crystal & system & functional & remark & log10(r$_{net}$ / s⁻¹) per site at 150 °C, competing reactions neglected & log10(r$_{net}$ / s⁻¹) per site at 250 °C, competing reactions neglected & log10(r$_{net}$ / s⁻¹) per site at 350 °C, competing reactions neglected \\
\hline
bare W(110) & reaction Ta(NMe2)5 → Ta(NMe2)4* + NMe2* (Ta(NMe2)5 = pentakis(dimethylamido)tantalum) at a full inhibitor layer of aniline (bound by aniline → C6H6N* + ½ H2; 2.7 per nm²), less one molecule per cell,, 1.48 nm² cell, gas at 10 Pa & transition-state theory on r2SCAN+rVV10 & not checked against measurements; a product has no bond to the surface, and might desorb; the product can fall back, so it assumes a further step that takes 1 s; with estimated vibrations & -15.8 & -16.2 & -16.5 \\